Calculated properties

h-BN-like Zn0.67Mg0.33O with 8.33% Ca substitution on the cation sublattice, layers constrained to be planar, stress-free, one quasi-random Zn28Mg16Ca4O48 cell
functional: LDA
remark: not checked against measurements
E − Ewz: 33.4 meV per formula unit

zinc blende GaN with Sr on 16.7% of the cation sites and Ge on 16.7% of the cation sites, stress-free, one quasi-random Ga32Sr8Ge8N48 cell
functional: HSE06 on r²SCAN+rVV10 geometries
remark: not checked against measurements
E − Ewz: 46.3 meV per formula unit

cubic zinc-blende Al0.67Sc0.33N with 8.33% of the cations substituted by Zn and 8.33% by Ti, stress-free, one quasi-random Al24Sc16Ti4Zn4N48 cell
functional: r²SCAN
remark: not checked against measurements
E − Ewz: 101.4 meV per formula unit

layered hexagonal phase of GaN containing beryllium at 12.5% and titanium at 12.5% of the cation sites, constrained to stay flat, stress-free, one quasi-random Ga36Be6Ti6N48 cell
functional: HSE06 on r²SCAN+rVV10 geometries
remark: not checked against measurements
E − Ewz: 338.6 meV per formula unit

rs-AlN doped with 18.8 cat.% Mg and compensated by V_N on 6.25% of the N sites, stress-free, one quasi-random Al39Mg9N45 cell
functional: PBEsol
remark: the same calculation in r2SCAN+rVV10 missed its lab check
E − Ewz: 73.5 meV per formula unit